## indium phosphide in F-43m, cubic, [111] tensile test at a constant confining pressure of 4 GPa, other stresses relaxed, stress and strain measured from the hydrostatically compressed state
r2SCAN results
remark: past the first instability in r2SCAN
lateral strain normal to both the tensile axis and [1-10] at 17.5% elongation: -3.1 %
lateral strain normal to both the tensile axis and [1-10] at 20% elongation: -3.1 %
lateral strain normal to both the tensile axis and [1-10] at 22.5% elongation: -3.0 %

## TaN in P-6m2, WC-type structure, under a constant hydrostatic pressure of 4 GPa, in tension along [2-1-10], other stresses relaxed, stress and strain counted from the hydrostatic state
r2SCAN results
lateral strain normal to both the tensile axis and [0001] at 15% elongation: -4.1 %
lateral strain normal to both the tensile axis and [0001] at 17.5% elongation: -4.8 %
lateral strain normal to both the tensile axis and [0001] at 20% elongation: -5.6 %
lateral strain normal to both the tensile axis and [0001] at 22.5% elongation: -6.6 %
lateral strain normal to both the tensile axis and [0001] at 25% elongation: -7.8 %
lateral strain normal to both the tensile axis and [0001] at 27.5% elongation: -9.4 %

## C in Fd-3m, under a constant hydrostatic pressure of 4 GPa, in tension along [100], other stresses relaxed, stress and strain counted from the hydrostatic state
r2SCAN results
remark: past the first instability in r2SCAN
lateral strain normal to both the tensile axis and [010] at 32.5% elongation: 1.6 %
lateral strain normal to both the tensile axis and [010] at 35% elongation: 2.1 %
lateral strain normal to both the tensile axis and [010] at 37.5% elongation: 2.5 %
lateral strain normal to both the tensile axis and [010] at 40% elongation: 3.1 %
lateral strain normal to both the tensile axis and [010] at 42.5% elongation: 3.4 %

## InSb in F-43m, in tension along [110], other stresses relaxed
r2SCAN results
lateral strain normal to both the tensile axis and [001] at 15% elongation: 0.2 %
lateral strain normal to both the tensile axis and [001] at 17.5% elongation: 0.4 %
lateral strain normal to both the tensile axis and [001] at 20% elongation: 0.6 %
lateral strain normal to both the tensile axis and [001] at 22.5% elongation: 0.7 %
lateral strain normal to both the tensile axis and [001] at 23.8% elongation: 0.8 %
lateral strain normal to both the tensile axis and [001] at 25% elongation: 0.7 %

## cobalt disilicide in Fm-3m, cubic, fluorite structure, [111] tension at a constant hydrostatic pressure of 8 GPa, other stress components relaxed, stress and strain relative to the hydrostatic state
r2SCAN results
lateral strain normal to both the tensile axis and [1-10] at 1% elongation: -0.3 %
lateral strain normal to both the tensile axis and [1-10] at 2.5% elongation: -0.7 %
lateral strain normal to both the tensile axis and [1-10] at 5% elongation: -1.5 %
lateral strain normal to both the tensile axis and [1-10] at 7.5% elongation: -2.3 %
lateral strain normal to both the tensile axis and [1-10] at 8.8% elongation: -2.7 %
lateral strain normal to both the tensile axis and [1-10] at 9.4% elongation: -2.9 %

## aluminum nitride in P6_3mc, hexagonal, periodically ordered alloy containing 1 Ga_Al per 4 Al lattice sites, wurtzite phase, neutral Al3GaN4 cell with P3m1 symmetry, Ga ordered in complete (0001) layers, under uniaxial tensile stress along [0001]
r2SCAN results
ε_trans along [2-1-10] at ε_axial = +1%: -0.2 %
ε_trans along [2-1-10] at ε_axial = +2.5%: -0.4 %
ε_trans along [2-1-10] at ε_axial = +5%: -0.8 %
ε_trans along [2-1-10] at ε_axial = +7.5%: -1.0 %
ε_trans along [2-1-10] at ε_axial = +10%: -1.2 %
ε_trans along [2-1-10] at ε_axial = +12.5%: -1.3 %

## silicon nitride in P6_3/m, hexagonal, beta-Si3N4 structure type, [0001] compression test, cell otherwise relaxed
r2SCAN results
remark: past the peak, where the crystal may have given way; past the first instability in r2SCAN
transverse strain perpendicular to the loading direction and to [2-1-10] at 26% compressive strain: 5.8 %

## molybdenum phosphide in P-6m2, hexagonal, WC-type, uniaxial tension along [10-10], other stress components relaxed
r2SCAN results
ε_trans along [-12-10] at ε_axial = +1%: -0.2 %
ε_trans along [-12-10] at ε_axial = +2.5%: -0.6 %
ε_trans along [-12-10] at ε_axial = +5%: -1.0 %
ε_trans along [-12-10] at ε_axial = +7.5%: -1.5 %
ε_trans along [-12-10] at ε_axial = +10%: -1.9 %
ε_trans along [-12-10] at ε_axial = +12.5%: -2.3 %

## silicon in Fd-3m, cubic, periodically ordered alloy containing 1 In_Si per 16 Si lattice sites, cell formula Si15In, SG F-43m, charge 0, tensile axis [111], other σij = 0
r2SCAN results
ε_trans along [1-10] at ε_axial = +1%: -0.3 %
ε_trans along [1-10] at ε_axial = +2.5%: -0.7 %
ε_trans along [1-10] at ε_axial = +5%: -1.2 %
ε_trans along [1-10] at ε_axial = +7.5%: -1.6 %
ε_trans along [1-10] at ε_axial = +10%: -1.8 %
ε_trans along [1-10] at ε_axial = +12.5%: -2.0 %

## gallium oxide in C2/m, monoclinic, monoclinic β-gallia structure with a > c > b and β = 104°, tensile loading in the [010] direction, all other stresses zero
r2SCAN results
remark: past the first instability in r2SCAN
lateral strain normal to both the tensile axis and [100] at 10% elongation: 0.0 %
lateral strain normal to both the tensile axis and [100] at 12.5% elongation: 0.1 %
lateral strain normal to both the tensile axis and [100] at 15% elongation: 0.1 %
lateral strain normal to both the tensile axis and [100] at 17.5% elongation: 0.3 %
lateral strain normal to both the tensile axis and [100] at 18.8% elongation: 0.4 %
lateral strain normal to both the tensile axis and [100] at 20% elongation: 0.6 %

## titanium nitride in Fm-3m, cubic, under [211] uniaxial tensile stress
r2SCAN results
ε_trans along [01-1] at ε_axial = +15%: -2.5 %
ε_trans along [01-1] at ε_axial = +17.5%: -2.9 %
ε_trans along [01-1] at ε_axial = +20%: -3.3 %

## Ge in Fd-3m, in compression along [100], other stresses relaxed
r2SCAN results
transverse strain ε_[010] under an applied compressive strain of 0.8%: 0.2 %
transverse strain ε_[010] under an applied compressive strain of 2%: 0.5 %
transverse strain ε_[010] under an applied compressive strain of 4%: 1.1 %
transverse strain ε_[010] under an applied compressive strain of 6%: 1.8 %
transverse strain ε_[010] under an applied compressive strain of 8%: 2.5 %
transverse strain ε_[010] under an applied compressive strain of 10%: 3.3 %